Calculated properties

Crystal & Space group & Method & Result & experiment \\
\hline
YAgTe$_2$ & P3m1, no. 156 & r2SCAN+rVV10 & electron effective mass for density of states calculations 1.98 m_e; minimum directional electron effective mass 0.56 m_e; m*$_e$ along the heaviest axis 1.24 m_e; energy of the next band above the CBM at the same k-point, relative to the CBM 1.60 eV; DOS effective mass m$_d$* for holes 1.37 m_e; hole effective mass in the lightest direction 0.34 m_e & - \\
cubic BP & - & r²SCAN & electron effective mass for density of states calculations 1.357 m_e; minimum directional electron effective mass 0.32 m_e; m*$_e$ along the heaviest axis 0.32 m_e; energy of the next band above the CBM at the same k-point, relative to the CBM 1.04 eV; DOS effective mass m$_d$* for holes 1.201 m_e; hole effective mass in the lightest direction 0.35 m_e & electron mass 0.67 m_e (zincblende, 300 K) \\
KMgBi & P4/nmm & r2SCAN+rVV10 & electron effective mass for density of states calculations 0.10 m_e; minimum directional electron effective mass 0.10 m_e; m*$_e$ along the heaviest axis 0.12 m_e; energy of the next band above the CBM at the same k-point, relative to the CBM 0.63 eV; DOS effective mass m$_d$* for holes 3.76 m_e; hole effective mass in the lightest direction 0.35 m_e & - \\
Bi$_2$Cu$_3$K$_3$ & R$\bar{3}$m, no. 166 & r2SCAN+rVV10 & electron effective mass for density of states calculations 0.54 m_e; minimum directional electron effective mass 0.25 m_e; m*$_e$ along the heaviest axis 2.15 m_e; energy of the next band above the CBM at the same k-point, relative to the CBM 0.87 eV; DOS effective mass m$_d$* for holes 5.87 m_e; hole effective mass in the lightest direction 0.45 m_e & - \\
ReSeS & P$\bar{1}$, no. 2 & r2SCAN+rVV10 & electron effective mass for density of states calculations 1.62 m_e; minimum directional electron effective mass 0.50 m_e; m*$_e$ along the heaviest axis 6.11 m_e; energy of the next band above the CBM at the same k-point, relative to the CBM 0.76 eV; DOS effective mass m$_d$* for holes 2.24 m_e; hole effective mass in the lightest direction 0.80 m_e & - \\
Tl$_6$O$_2$Se & P31m, no. 157 & r2SCAN+rVV10 & electron effective mass for density of states calculations 0.36 m_e; minimum directional electron effective mass 0.31 m_e; m*$_e$ along the heaviest axis 0.53 m_e; energy of the next band above the CBM at the same k-point, relative to the CBM 0.42 eV; DOS effective mass m$_d$* for holes 1.07 m_e; hole effective mass in the lightest direction 0.34 m_e & - \\
Zn$_3$Te$_2$I$_2$ & P$\bar{4}$m2, no. 115 & r2SCAN+D4 & electron effective mass for density of states calculations 0.20 m_e; minimum energy separation to the next conduction band for states near the CBM 0.80 eV; minimum directional electron effective mass 0.19 m_e; m*$_e$ along the heaviest axis 0.23 m_e; energy of the next band above the CBM at the same k-point, relative to the CBM 0.92 eV; DOS effective mass m$_d$* for holes 2.04 m_e & - \\
CuScTe2 & P3m1 & r2SCAN+rVV10 & electron effective mass for density of states calculations 1.90 m_e; minimum directional electron effective mass 0.60 m_e; m*$_e$ along the heaviest axis 0.83 m_e; energy of the next band above the CBM at the same k-point, relative to the CBM 1.25 eV; DOS effective mass m$_d$* for holes 1.13 m_e; hole effective mass in the lightest direction 0.19 m_e & - \\